Computed values

| Crystal | Symmetry | Method | Density [g/cm³] | Mean distance to the nearest neighbour [Å] | Lattice constant a [Å] | Lattice constant b [Å] | Lattice constant c [Å] | Β of the conventional cell [°] |
|---|---|---|---|---|---|---|---|---|
| MnPtS4 | P2/m, monoclinic | rev-vdW-DF2 | 5.886 | 2.349 | 5.118 | 3.469 | 6.011 | 90.01 |